Compound; Space group; System; Method; Remark; Result
trigonal Ni2Al3; P-3m1, no. 164; V_Al–I complex, minimum-energy Al position, I coordination: 5 Ni + 6 Al; r2SCAN meta-GGA; "not checked against measurements; the lowest interstitial has a host atom off its site, which may take a high barrier to reach; in the undisturbed crystal it would dissolve less, bind to vacancies much more strongly and perhaps move faster; includes the vacancy's move to another kind of site"; "interstitial I–vacancy binding energy without zero-point correction (positive = attractive) 4.21 eV; interstitial I–vacancy binding energy including zero-point energy (positive = attractive) 4.21 eV"
amorphous 1:4:1 indium-gallium-zinc oxide; -; "Ga atom (bonded to 4 O; 3.47 Å from the defect) at an O vacancy holding one H (charge +1; as H on metal; the missing O was bonded to 3 Ga; nearest metals Ga at 1.8 Å, Ga at 2.0 Å, Ga at 2.5 Å, Ga at 3.4 Å and In at 3.6 Å)"; r2SCAN meta-GGA; "such values missed their lab check; a learned potential made the glass"; "C_Q (e²qQ/h) of ⁷¹Ga -22.3 MHz; quadrupolar asymmetry parameter ηQ 0.34"
the third intermediate in the aqueous cleavage of the Ge-Ge bond of Ge(OH)F2-GeH3 (a cluster model of germanium) by HF2⁻; -; "3 further explicit waters, etchant at 1 mol/L, associative path; at this point: with the bond broken and a new group on the center"; ωB97M-V/SMD//B3LYP-D4; -; "central Ge atomic charge (IAO) 1.91 e; intrinsic atomic orbital (IAO) charge of the departing germanium -0.32 e"
non-crystalline SrTiO3; -; reaction Ti-O + NH3 → Ti-NH2 + H-O of one molecule with one Ti-O bond, at one 1.92 Å bond picked as typical, with the attacked Ti bonded to 5 O, and the leaving O to 3 Ti and 2 Sr at angles of 84°, 92°, 102° and 114° to the bond, with the molecule beside it, before it reacts; r2SCAN+rVV10; "a learned potential made the glass; other bonds change too"; "r(Ti_attacked–O_leaving) 1.83 Å; separation between the Ti under attack and the incoming molecule's N 2.82 Å; internuclear distance r from the transferred H to the N of the attacking molecule 1.04 Å; r(leaving O···transferred H) 2.56 Å"
reaction Ru(CO)4* → Ru(CO)3* + CO* on Ru/Si-terminated CsCl-type RuSi(110) precovered with 4.1 CO per nm²; -; supercell area of 0.97 nm²; rev-vdW-DF2; "the barrier may be too high, as the path starts above the reactants' lowest state; the saddle has no imaginary mode on a rigid slab"; "breaking Ru-C bond distance at the TS 2.66 Å; Bader charge on the adsorbate in the transition state (net) -0.55 e; ZPE correction to the forward barrier 0.01 eV"
cubic BN; F-43m, no. 216; Co_B, μ_tot(q = +1) = 1 μB, μ_tot(q = 0) = 2 μB; HSE06 + one-dimensional multiphonon theory; "the carrier changes its orbital on the way; from an extrapolated curve; such values missed their lab check badly, and real capture can be far faster"; "direct MPE hole capture cross section at room temperature (initial charge 0) 1.6e-16 cm²; direct MPE hole capture cross section at 150 K (initial charge 0) 2e-16 cm²; direct MPE hole capture cross section at 450 K (initial charge 0) 1.7e-16 cm²; hole capture coefficient Cp at room temperature by direct multiphonon capture, initial charge state 0 1.9e-09 cm³/s; activation energy of the hole capture cross section near 300 K for charge state 0 0.00 eV"
Hf0.5Zr0.5O2:Y,H (Pbcn, Y cation fraction 3.12%, H anion fraction 1.56%); -; fully relaxed Zr16Hf15YO63H supercell, one special quasi-random structure; HSE06 on r2SCAN+rVV10 geometries; not checked against measurements; "ΔE_HOMO relative to the polar Pca2_1 phase, aligned at the anions -0.29 eV; conduction band minimum relative to that of the polar Pca21 phase (aligned at the anions) 0.12 eV"
GaSb; F-43m; under a constant hydrostatic pressure of 4 GPa, in tension along [100], other stresses relaxed, stress and strain counted from the hydrostatic state; HSE06 on r2SCAN geometries; "not checked against measurements; a rough estimate, from a coarse k-mesh"; ideal tensile strength estimated at the r2SCAN peak strain 17.3 GPa
Ni3Si; Pm-3m; Y on Si's site, rich limits set by the pure elements or spontaneous vacancies, ignoring other compounds; r2SCAN meta-GGA; not checked against measurements; "Y impurity formation energy in the Ni-rich limit, referenced to bulk Y 0.49 eV; Y impurity formation energy in the Si-rich limit, referenced to bulk Y 2.23 eV"
O-vacancy defect near the interface of an amorphous SiO2 film on amorphous InGaZnO4 (model #2); -; 0.5 Å into the amorphous InGaZnO4 from interface 2, total charge 0, reaction: the O vacancy + H2 → 2 H on its cations; HISS + transition-state theory with a kT/h prefactor; "one path at one site in one model; not checked against measurements"; "common logarithm of the forward rate coefficient in s⁻¹, with zero-point correction, at 125 °C -2.6; common logarithm of the forward rate coefficient in s⁻¹, with zero-point correction, at 400 °C 4.0; decadic logarithm of the ZPVE-corrected rate constant of the reverse reaction in s⁻¹ at 125 °C -14.6; decadic logarithm of the ZPVE-corrected rate constant of the reverse reaction in s⁻¹ at 400 °C -3.1"
Ti(CH3CH(CH3)O)4 adsorbed on Si-terminated C54-TiSi2(111) precovered with 8.8 Si per nm²; -; supercell area of 1.82 nm²; optB88-vdW//rev-vdW-DF2; "the same calculation in rev-vdW-DF2 missed its lab check on clean surfaces; the search may have missed a lower arrangement of the layer; the clean surface was searched harder than the layer; it binds differently on the clean surface"; adsorption energy relative to that on the clean surface (positive = destabilized) 0.20 eV
Br-precovered Mo(321) (6.3 Br per nm²) with adsorbed MoO2Br2; -; supercell area of 1.11 nm²; RPBE//rev-vdW-DF2; "the same calculation in rev-vdW-DF2 missed its lab check on clean surfaces; the layer rearranges into a higher form than its reference, and a lower one may exist"; energy of adsorption (negative = exothermic) -0.83 eV
a single Al adatom on bare monoclinic ZrO2(-111); -; -; HSE06+D3(BJ)//r2SCAN+rVV10; the same calculation in r2SCAN+rVV10 missed its lab check on metal adatoms; adsorption energy relative to the free atom (negative = bound) -2.607 eV
HfSiO4; I41/amd; Ni on Hf's site, charge -1, spin 3/2, about Cs symmetry; HSE06 hybrid DFT; -; "spin population summed over all Hf atoms 0.00 electrons; spin population summed over all Ni atoms 2.19 electrons; spin population summed over all O atoms 0.79 electrons; spin population summed over all Si atoms 0.02 electrons"
clean Si(001)-(2×1) surface; -; band of the Ge-H stretch of GeH bonded to Ge and two Si (one mode per cell) at the reacting site after the step Ge2H6(g) → Ge2H5* + H* (at the two atoms of one dimer (bare Ge and bare Ge)), 2.4 nm² surface cell; GGA-PBEsol; the product may have lower forms; bond length averaged over the stretching bonds 1.549 Å
reaction Mo(CO)6(g) + N2H4(g) → MoN(s) + 6 CO(g) + 1/2 H2(g) + NH3(g); -; -; optB88-vdW//rev-vdW-DF2; this method missed its lab check, putting depositions too far uphill; "reaction energy (electronic) 2.81 eV; reaction free energy at 200 °C with each gas at 1 bar -1.34 eV; reaction free energy at 300 °C with each gas at 1 bar -2.10 eV; reaction free energy at 400 °C with each gas at 1 bar -2.85 eV"